| formula | space group | system | theory | result | measured |
|---|---|---|---|---|---|
| orthorhombic Cr$_3$Cu | Cmmm | - | AM05 | cell volume per atom 11 A^3/atom | - |
| cubic Cs$_2$LiYI$_6$ | Fm$\bar{3}$m | ε_[110] = +1%, uniaxial | DFT-r2SCAN | theoretical minimum direct band gap 3.436 eV | - |
| HgO | F-43m | - | DFT-HSE06 | theoretical bandgap energy 0.0 eV | HgO (Pnma): band gap 2.21 eV (300 K) |
| monoclinic Cu$_4$Zn$_2$SnGeSe$_8$ | C2 | external pressure of 0.5 GPa | DFT-r2SCAN | cell volume per atom 22 A^3/atom | - |